P21/c Hf₀.₅Zr₀.₅O₂ with 12.5% of the cations replaced by Fe, charge-balanced by O vacancies at 3.12% site concentration, fully relaxed, single Hf₁₄Zr₁₄Fe₄O₆₂ SQS; hybrid DFT (HSE06) (remark: not checked against measurements); calculated band gap (counting any defect levels): 3.76 eV
wurtzite Al₀.₇₅Sc₀.₂₅N with 8.33% of the anions replaced by P, fully relaxed, single Al₃₆Sc₁₂P₄N₄₄ SQS; hybrid DFT (HSE06) (remark: this method missed its lab check); calculated band gap (counting any defect levels): 2.82 eV
P42/nmc tetragonal Hf₀.₅Zr₀.₅O₂, Mg on 6.25% of cation sites, compensating O vacancies on 3.12% of O sites, epitaxial constraint: polar phase (001), biaxial strain 0%, orientation of lowest energy for this phase, 1 SQS, Hf₁₅Zr₁₅Mg₂O₆₂; r2SCAN+rVV10 (remark: not checked against measurements; the tetragonal cell is distorted, and is tetragonal only on average); calculated band gap (counting any defect levels): 4.62 eV
P21/c ZrO₂ with 9.38% of the cations replaced by Co, charge-balanced by O vacancies at 4.69% site concentration, fully relaxed, single Zr₂₉Co₃O₆₁ SQS; hybrid DFT (HSE06) (remark: not checked against measurements); calculated band gap (counting any defect levels): 4.24 eV
polar orthorhombic (Pca21) HfO2 with Ce on 6.25% of the cation sites, (001) film at -3% biaxial strain, one quasi-random Hf30Ce2O64 cell, uniform polarization reversal through the tetragonal structure; HSE06 on r2SCAN+rVV10 geometries; calculated band gap (at the transition state): 4.30 eV
monoclinic Hf₀.₅Zr₀.₅O₂, space group P21/c, with Ce substituted on 6.25% of the cation sublattice, epitaxial constraint: polar phase (111), biaxial strain 0%, orientation of lowest energy for this phase, 1 SQS, Hf₁₅Zr₁₅Ce₂O₆₄; HSE06 on r2SCAN+rVV10 geometries (remark: not checked against measurements; the monoclinic phase is strongly distorted); calculated band gap (counting any defect levels): 4.14 eV
polar orthorhombic (Pca21) HfO2 with Ca on 3.12% of the cation sites and compensating vacancies on 1.56% of the O sites, (001) film at -1% biaxial strain, one quasi-random Hf31CaO63 cell; HSE06 on r2SCAN+rVV10 geometries (remark: not checked against measurements); calculated band gap (counting any defect levels): 5.23 eV
tetragonal Hf₀.₅Zr₀.₅O₂ in P42/nmc with Ge at 6.25% of the cation sites and uncompensated O vacancies at 3.12% of the O sites, fully relaxed, single Hf₁₅Zr₁₅Ge₂O₆₂ SQS; DFT (LDA) (remark: not checked against measurements); calculated band gap (counting any defect levels): 2.77 eV
P21/c-phase HfO₂ with an uncompensated oxygen-vacancy concentration of 1.56% of oxygen sites, Hf₃₂O₆₃ supercell in its lowest-energy orientation, clamped to the -2% biaxially strained (001) plane of the polar phase; HSE06 on r2SCAN+rVV10 geometries (remark: not checked against measurements); calculated band gap (counting any defect levels): 2.68 eV
perovskite SrTiO3 with 1 Sc for Ti and 1 Ta for Ti in 4 formula units, lowest arrangement found, stress-free, space group P1; DFT (PBEsol) (remark: not checked against measurements); calculated band gap: 2.37 eV
brookite TiO₂ with 2 B substituting for Ti and 1 O vacancy per 16 formula units, lowest-energy configuration found, zero stress, space group P1; HSE06 on r2SCAN+rVV10 geometries (remark: not checked against measurements; the brookite cell's phonons weren't tested); calculated band gap: 4.00 eV
gadolinium-doped Hf₀.₅Zr₀.₅O₂ in the polar Pca2_1 phase, Gd on 6.25% of cation sites with compensating V_O on 1.56% of O sites, (001) layer biaxially strained by 0%, one Hf₁₅Zr₁₅Gd₂O₆₃ quasirandom cell, no configurational averaging; HSE06 on r2SCAN+rVV10 geometries (remark: not checked against measurements; 4f levels left out); calculated band gap (counting any defect levels): 4.87 eV
wurtzite AlN with Hf on 6.25% of the cation sites and compensating vacancies on 2.08% of the cation sites, (0001) film at +3% biaxial strain, one quasi-random Al44Hf3N48 cell; DFT (r2SCAN) (remark: the same calculation in HSE06 missed its lab check); calculated band gap (counting any defect levels): 3.05 eV
MoSe₂ (bottom)/H-WSTe (top) bilayer with AbA CaC stacking and Te-W-S planes in ascending order, stacking sequence read from the bottom up, capital letters denote anions, lattice-matched by strain; rev-vdW-DF2 (remark: not checked against measurements); calculated band gap: 0.68 eV
polar orthorhombic (Pca21) Hf0.5Zr0.5O2 with Ga on 12.5% of the cation sites and Nb on 12.5% of the cation sites, stress-free, one quasi-random Hf12Zr12Ga4Nb4O64 cell; HSE06 on r2SCAN+rVV10 geometries (remark: not checked against measurements); calculated band gap (counting any defect levels): 4.54 eV
polar orthorhombic ZrO₂ with Ti substituting for 25% of the cations, fully relaxed, single Zr₂₄Ti₈O₆₄ SQS; DFT (LDA) (remark: not checked against measurements); calculated band gap (counting any defect levels): 2.71 eV